Simulation summary

PET-OMAD-S (machine-learned potential) run on orthorhombic SnGeO₄ (Cmmm, No. 65) finished: shear modulus (VRH average) = 101.8 GPa, Hill-averaged Young's modulus = 262.2 GPa, Hill-averaged Poisson ratio = 0.288, polycrystalline longitudinal elastic wave velocity v_l = 7.219 km/s, transverse sound velocity v_t of the polycrystalline aggregate = 3.939 km/s, elastic Debye temperature θ_D = 592.3 K
r2SCAN run on cubic Cu₂Sb (Fm3̄m, No. 225), in the Rh₂Sb lattice finished: mean NN distance = 2.596 angstrom, average distance from the Cu site to its 4 nearest neighbors = 2.596 angstrom
r2SCAN run on hexagonal HfPd₂Mg (P6₃/mmc, No. 194) finished: phonon-limited in-plane resistivity ρ_ab at room temperature = 22.73 uOhm cm, e-ph resistivity at room temperature (I ∥ c) = 18.25 uOhm cm, electron-phonon mass enhancement parameter λ = 0.377, 300 K electron mean free path = 6.746 nm
PBEsol run on tetragonal Rb₃O₄F (I4/mmm, No. 139) finished: bulk modulus B_0 = 24 GPa